First-principles data

* barium aluminum niobate (Fm-3m), absolute temperature 600 K: r²SCAN percentage ratio of third-order to harmonic forces under classical thermal sampling 18, 4ph percentage of the scattering rate of heat-carrying modes 9, wave-like tunneling share of κ$_{L}$ in percent 15
* 1T-zirconium disulfide, electron transport: r2SCAN with spin–orbit coupling (remark: The undoped crystal's own electrons and holes change the coefficient by 10 μV/K or more up to 10¹⁸ per cm³ at 900 K, and the second set's often at heavier doping and lower temperature too. Those values hang on the gap, and on giving electrons and holes the same relaxation time. r2SCAN usually makes a gap too narrow. HSE06 gives these bands a gap of 1.66 eV) thermoelectric power at 900 K and a carrier density of 1e+18 cm⁻³ -680 uV/K, thermoelectric power at 900 K and a carrier density of 1e+19 cm⁻³ -563 uV/K, thermoelectric power at 900 K and a carrier density of 1e+20 cm⁻³ -367 uV/K, thermoelectric power at 900 K and a carrier density of 1e+21 cm⁻³ -183 uV/K